Calculated properties

compound & system & method & Einstein wavenumber ν̃_E in the stiffest direction with the remaining atoms held fixed [cm⁻¹] & Einstein-oscillator wavenumber ν̃_E for one atom vibrating along its second-stiffest axis in an otherwise rigid lattice [cm⁻¹] & lowest principal Einstein frequency of the atom with the rest of the lattice held fixed [cm⁻¹] \\
\hline
w-aluminum nitride & Ti$_{\mathrm{Al}}$-Si$_{\mathrm{Al}}$ complex, charge +1, C1 symmetry, atom: the defect's Si, with 4 N as neighbours & DFT (r2SCAN) & 573 & 551 & 537 \\